Simulation summary

| compound | symmetry | system | method | remark | result |
|---|---|---|---|---|---|
| Mg2CdZnO4 | R3m | - | WC | - | hole conductivity effective mass (directional harmonic mean) 1.166 m_e |
| tungsten ditelluride (WTe2) | R3m | - | DFT (LDA) | without LO-TO splitting | top zone-centre optical mode 239 1/cm |
| Ag3Zn3Sn2 | Pmm2 | - | DFT-PBE | - | N(E) within ~0.2 eV of EF 0.294 states/eV per atom |
| Y2Ti2O3S3 | P-4m2 | under 2.5 GPa | DFT (LDA) | - | N(E) within ~0.2 eV of EF 0.631 states/eV per atom; maximum site-projected spin moment 0.000 μ_B |